DFT results

RPBE//r²SCAN+rVV10 predicts that the removal of one surface atom as SiH4(g) on Si(100)-p(2×2) + 5.1 H/nm², adsorbed on the bare buckled-dimer surface (1.18 nm² cell) (remark: not checked against measurements; an upper bound) has an E_removal (easiest site found, any ligands from the surface) of 4.77 eV.